## delafossite-type NbCuN₂
r2SCAN, of the electrons alone, at long wavelengths results
real part of the refractive index: 4.070
n_max − n_min: 0.511

## TlLuF6 [R-3]
r2SCAN, of the electrons alone, at long wavelengths results
real part of the refractive index: 1.525
n_max − n_min: 0.026

## ZrGe2O6 [P-31m]
r2SCAN, of the electrons alone, at long wavelengths results
real part of the refractive index: 2.068
n_max − n_min: 0.004

## PaCuCl₆ [R3̄]
r2SCAN, of the electrons alone, at long wavelengths results
real part of the refractive index: 2.297
n_max − n_min: 0.105

## CaTa2O6 [P-31m]
r2SCAN, of the electrons alone, at long wavelengths results
real part of the refractive index: 1.992
n_max − n_min: 0.331

## cubic Sc₂O₃ [Ia3̄]
r2SCAN, of the electrons alone, at long wavelengths results
real part of the refractive index: 2.064
n_max − n_min: 0.000
expt.: refractive index = 1.994 (at 589 nm)

## ordered K₀.₇₅Na₀.₂₅Cl [Pm3̄m]
r2SCAN, of the electrons alone, at long wavelengths results
real part of the refractive index: 1.510
n_max − n_min: 0.000

## TiCa₂O₄ [Pmc2₁]
r2SCAN, of the electrons alone, at long wavelengths results
real part of the refractive index: 2.148
n_max − n_min: 0.068

## TiTlRbO₃ [Cmcm]
r2SCAN, of the electrons alone, at long wavelengths results
real part of the refractive index: 1.960
n_max − n_min: 0.109

## monoclinic TaLaO₄
r2SCAN, of the electrons alone, at long wavelengths results
real part of the refractive index: 2.174
n_max − n_min: 0.051

## La₃NS₃ [Pnma]
r2SCAN, of the electrons alone, at long wavelengths results
real part of the refractive index: 2.529
n_max − n_min: 0.029

## celsian (Al₂BaSi₂O₈)
HSE06, of the electrons alone, at long wavelengths results
real part of the refractive index: 1.574
n_max − n_min: 0.011
expt.: refractive index = 1.59 (celsian, at 589 nm, single value for birefringent crystal), size of the birefringence = 0.01 (celsian, at 589 nm)

## NaAsSe₂ [Cc]
r2SCAN, of the electrons alone, at long wavelengths results
real part of the refractive index: 2.453
n_max − n_min: 0.457

## GaBiO₃ [Cm]
r2SCAN, of the electrons alone results
real part of the refractive index: 2.252
n_max − n_min: 0.212

## OsSbS [P21/c]
r2SCAN, of the electrons alone results
real part of the refractive index: 4.024
n_max − n_min: 0.185

## CuTlSe [P4/nmm]
r2SCAN, of the electrons alone, at long wavelengths results
real part of the refractive index: 3.780
n_max − n_min: 0.583

## CdZn4Se5 [I-4m2]
r2SCAN, of the electrons alone results
real part of the refractive index: 2.545
n_max − n_min: 0.013

## Th2GeN2Se2 [R-3m]
r2SCAN, of the electrons alone, at long wavelengths results
real part of the refractive index: 3.173
n_max − n_min: 0.074

## RbAlSe2 [C2/c]
r2SCAN, of the electrons alone results
real part of the refractive index: 1.944
n_max − n_min: 0.162

## Sn₃Li₃AsP₂ [P31m]
r2SCAN, of the electrons alone results
real part of the refractive index: 3.249
n_max − n_min: 0.641

## K₃Be₂N₅ [Aea2]
r2SCAN, of the electrons alone, at long wavelengths results
real part of the refractive index: 1.849
n_max − n_min: 0.233

## O3-ScNaO₂ [R3̄m]
r2SCAN, of the electrons alone, at long wavelengths results
real part of the refractive index: 1.886
n_max − n_min: 0.251

## BeTiF6 [Fm-3m]
r2SCAN, of the electrons alone, at long wavelengths results
real part of the refractive index: 1.570
n_max − n_min: 0.000

## α-Bi₂O₅Se [Aem2]
HSE06, of the electrons alone, at long wavelengths results
real part of the refractive index: 2.063
n_max − n_min: 0.131